r2SCAN + Landauer transport gives N in bcc Mo (at the Σ13 (431)[-111] STGB) (interstitial site, solute coverage 3.95 atoms/nm²) (remark: this method missed its lab check on pure metals' clean boundaries; may not be converged) an increase in resistance-area product over the clean boundary of 0.138 fΩ m², a RA of 0.949 fΩ m², a 1 − T̄ (T̄ = mean electron transmission probability) of 52.8 % and a conductance per area from the Landauer formula of 0.5570 ×10¹⁵ S/m².
r2SCAN + Landauer transport predicts that Ta at the symmetric tilt GB in hcp Ru with boundary plane (10-12) and tilt axis [1-210] (substitutional (Ru replaced), solute loading 5.84 atoms per nm²) (remark: this method missed its lab check on pure metals' clean boundaries; may not be converged) has an increase in resistance-area product over the clean boundary of 0.074 fΩ m², a RA of 0.618 fΩ m², a 1 − T̄ (T̄ = mean electron transmission probability) of 51.8 % and a conductance per area from the Landauer formula of 0.8387 ×10¹⁵ S/m².
PBEsol + Landauer transport predicts that P at the Σ9 (221)[1-10] symmetric tilt grain boundary in fcc Cu (substituting for Cu, 1.3 solute atoms per nm²) (remark: the same calculation in r2SCAN missed its lab check on pure metals' clean boundaries; may not be converged) has an increase in resistance-area product over the clean boundary of 0.070 fΩ m², a RA of 0.316 fΩ m², a 1 − T̄ (T̄ = mean electron transmission probability) of 26.5 % and a conductance per area from the Landauer formula of 0.8380 ×10¹⁵ S/m².